fluorinated β-Ga₂O₃(010), θ(F) = 11.6 nm⁻², reaction Ga* + 3 F* + 2 Hdmae(g) → Ga vacancy + GaF(dmae)2(g) + 2 HF(g) (dmae = 2-dimethylaminoethoxide) at a top Ga atom (originally bonded to 3 F and 2 O), surface area of 1.37 nm² per cell; HSE06-D3(BJ)//r2SCAN+rVV10 (remark: r2SCAN+rVV10 missed its lab check on which materials etch; the surface is metastable, as it has a lower form); overall reaction energy per removed atom 3.07 eV
IGZO (space group P2/m), Li incorporated on the Zn sublattice paired with an O vacancy defect, Ga and Zn ordered in rows, charge 0, spin 1/2, on the O site with 3 In and 1 Zn at a mean 2.12 Å, about Cs symmetry, nucleus: Ga with 5 O at 1.86 to 2.14 Å, 3.61 Å from the atom with the most spin, mean of 2 alike; DFT-HSE06 (remark: this charge is never the stable one; the isotropic part lacks core polarization); principal value of A(⁶⁹Ga) closest to zero 58.6 MHz; ⁶⁹Ga A-tensor eigenvalue of intermediate magnitude 58.9 MHz; principal value of A(⁶⁹Ga) with the greatest magnitude 63.5 MHz
the gas-phase reaction In(NMe2)3 + NH3 → In(NH2)(NMe2)2 + HNMe2; transition-state theory on ωB97M-V//PBE0-D3(BJ) (remark: not checked against measurements; the saddle lies below the separated products; the reactants first form a complex; the barrier from the reactants' complex may be much higher); log10 of the effective first-order rate constant in s⁻¹ for 100 Pa of coreactant at 200 °C 4.2; log10 of the effective first-order rate constant in s⁻¹ for 100 Pa of coreactant at 300 °C 3.9; log10 of the effective first-order rate constant in s⁻¹ for 100 Pa of coreactant at 400 °C 3.7
wurtzite AlN with Li on 4.17% of the cation sites and Si on 8.33% of the cation sites, stress-free, one quasi-random Al42Si4Li2N48 cell, single domain; DFT-PBEsol (remark: not checked against measurements); e33 1.57 C/m²; e31 -0.61 C/m²; e15 -0.33 C/m²; effective thin-film piezoelectric coefficient e31,f -1.09 C/m²
gaseous ethoxytrimethylsilane (SiMe3(OEt)), Si atom (bonded to O and 3 C), molecule in vacuo; PBEsol ΔSCF on r2SCAN+rVV10 geometries; E_B(Si 2p3/2) (E_vac = 0, calibrated to one experimental line) 106.23 eV; Si 2p3/2 BE shift from Si with 4 bonded H neighbors in SiH₄ vapor -0.87 eV
Ge dangling bond back-bonded to three O atoms near the GeO₂/Ge(001) interface, 3.7 Å into the amorphous GeO2 from interface 2, total charge 0, reaction: Ge-H + H′2 → Ge-H′ + HH′; HISS (remark: one path at one site in one model; not checked against measurements); E_a,fwd 3.42 eV
ferroelectric lithium tantalate (space group R3c), La incorporated on the Ta sublattice; DFT-HSE06 (remark: a further charge may be stable); highest stable charge state 4 e; lowest thermodynamically stable charge state -2 e
clean Cu(111), HfCl4 adsorbed on a full inhibitor layer of iodoethane (bound by EtI → C2H5* + I*; 2.7 per nm²), A = 1.48 nm² per cell; r2SCAN+rVV10 (remark: not checked against measurements; the inhibitors move aside, over an unknown barrier); molecular E_ads, negative for exothermic adsorption -0.52 eV
clean Mo(110), one impact of a neutral 25 eV H atom, normally incident on a substrate at 0 K, aimed 0.1 Å off the outermost molybdenum atom, along a line 0.10 Å from top-layer molybdenum and 1.47 Å from molybdenum 2.1 Å beneath the top, when the projectile experiences its largest force; RPBE on r2SCAN geometries (remark: not checked against measurements; one trajectory, not a mean; leaves out the loss to the electrons, which may be larger); potential energy U, with U = 0 for the slab at rest and the projectile infinitely far away 24.84 eV
monoclinic hafnia, F in an interstitial position paired with H in an interstitial position, charge -1, spin 1/2, about C1 symmetry, nucleus: F with 3 Hf at 2.10 to 2.49 Å and 2 O at 2.25 Å, part of the defect, 3.45 Å from the atom with the most spin; PBEsol on HSE06 geometries (remark: this charge is never the stable one; in a test radical the isotropic part was over 25% off the all-electron value); Fermi contact hyperfine constant for ¹⁹F 2.87 MHz; anisotropic hf coupling A_aniso of ¹⁹F (A∥ = A_iso + 2A_aniso) 2.62 MHz
[Sn(OH)₃]⁻(aq), singlet, trigonal-pyramidal structure; B3LYP-D4/C-PCM with no outer waters; length of the O–H bond to the most positive H atom 0.970 Å; zero-point vibrational energy (ZPVE) 93.0 kJ/mol; harmonic Sn–ligand symmetric stretching frequency 445 1/cm; CN_Sn 3
adsorbed CH₃CH(CH₃)N on Al-terminated θ-CuAl₂(001); r2SCAN+rVV10//rev-vdW-DF2 (remark: the same calculation in rev-vdW-DF2 missed its lab check); formation energy E_f with respect to gaseous CH₄, NH₃ and H₂ 0.72 eV
planar-constrained hexagonal h-GaN with 8.33% of the cations replaced by La, Ga₄₄La₄N₄₈ SQS supercell, one configuration, coherent with wurtzite (0001) at -1% biaxial strain; HSE06 on r2SCAN+rVV10 geometries (remark: not checked against measurements); top of the valence band relative to that in the wurtzite film after aligning at the anion sites 0.13 eV; bottom of the conduction band relative to that in the wurtzite film after aligning at the anion sites -0.21 eV
SiH₃(a) → SiH₂(a) + H(a) on the Ru(101̄1) facet; rev-vdW-DF2 (remark: not checked against measurements); energy of reaction with all species adsorbed separately -0.28 eV
Si(111), with one Br on each top Si atom, etch step (*Si)3SiBr + Br(g) → (*Si)2SiBr2 + *Si• (Br• breaking the Si-Si back bond), 1.15 nm² cell; RPBE//r2SCAN+rVV10 (remark: r2SCAN+rVV10 missed its lab check on barriers; a higher saddle may lie on the way; a lower path may exist; its electronic state is in doubt; semilocal DFT tends to lower or remove radicals' barriers; the saddle covers only part of the step); barrier height measured from the adsorbed state 2.60 eV
one Re atom on a perfect, vacancy-free 1H-WS₂ ML sheet (freestanding); HSE06+rVV10 on r2SCAN+rVV10 geometries (remark: not checked against measurements; a trap on the path costs more to leave; assumes that the spin changes freely); permeation barrier across the sheet, referenced to the landing site 1.85 eV
YF3(010), reaction Y* + F* + Si(CH3)3(OCH3)(g) → Y(OCH3)* + SiF(CH3)3(g) at a top Y atom (originally bonded to 8 F), 1.66 nm² cell; ωB97M-V//r2SCAN+rVV10 (remark: not checked against measurements); ΔE_uptake of the ligand -0.02 eV
bare RuAl(110), C atom (in C4H10AlO; bonded to H, O and 2 C) of reacted AlMe2(OiPr) (split into C4H10AlO (on Al and Ru) and CH3 (on Ru)), coverage 1.00 per nm²; r2SCAN+rVV10 (remark: other products may be lower); C–H bond length 1.10 Å; C–O bond length 1.43 Å; d(C–C) 1.52 Å; vertical position with respect to the top non-H surface atom prior to adsorption 3.1 Å
the gas-phase reaction LaCl3(py) → LaCl3 + pyridine, py: pyridine; PBE0-D3(BJ); La-N bond length to the leaving ligand in the reactant 2.583 Å; sum of Wiberg-Mayer bond orders to the leaving ligand 0.40; inverse compliance constant of the breaking bond 78 N/m; Q_Bader(L), L = leaving ligand, reactant geometry 0.09 e; D_e (frozen fragment geometries) 140 kJ/mol
α-cristobalite SiO2(101) with 4.9 single silanols per nm², reaction O-HfCl3* + NH3 → O-HfCl2(NH2)* + HCl (co-reactant's ligand exchange; following O-H* + HfCl4 → O-HfCl3* + HCl; the grafted Hf is bonded to one O and one OH of the surface), 1.63 nm² cell; ωB97M-V//r2SCAN+rVV10 (remark: not checked against measurements); binding energy before reaction (negative if bound) -1.25 eV; energy of reaction between isolated reactants and isolated products 0.89 eV; ΔE_rxn from the separated reactants to the separated products, at the most favourable site found 0.82 eV; E(adsorbed products) − E(separated reactants), before desorption 0.59 eV; ΔE_des of the gaseous product 0.30 eV
clean Ir(111), F atom (in F3S; bonded to S; one of 3 alike) of reacted SF4 (split into F3S (on Ir) and F (on Ir)), adsorbed at an areal density of 0.98/nm²; r2SCAN+rVV10 (remark: other products may be lower); F–S bond length 1.64 Å; vertical position with respect to the top non-H surface atom prior to adsorption 2.8 Å
AlSb (space group F-43m), As on Al's site at the intrinsic stacking fault on (111), charge 0; r2SCAN (VASP); ΔV_rel at a site remote from the fault plane 7.9 Å3
amorphous gallium-zinc oxide (1:2 Ga:Zn), O atom (bonded to 4 Zn; 3.93 Å from the defect) at an O vacancy holding two H (charge +2; as one H on metal and a hydroxyl; the missing O was bonded to 2 Ga and 1 Zn; nearest metals Ga at 1.8 Å, Ga at 1.9 Å, Zn at 2.3 Å, Zn at 2.7 Å and Zn at 3.6 Å); DFT-r2SCAN (remark: not checked against measurements; a learned potential made the glass; without the cell's charged background, about 0.2 eV higher per unit of positive charge; with the core hole its sign may differ); O 1s binding energy shift in the initial-state approximation, relative to the O mean in the pristine film -0.29 eV; initial-state O 1s core-level shift (CLS) from the same atom's binding energy in the pristine structure 0.11 eV
gas-phase dissociation SiH2(SiMe3)⁻ → SiH(SiMe3) + H⁻; ωB97M-V//ωB97X-D3(BJ) (remark: not checked against measurements); dissociation energy (T = 0 K) 3.89 eV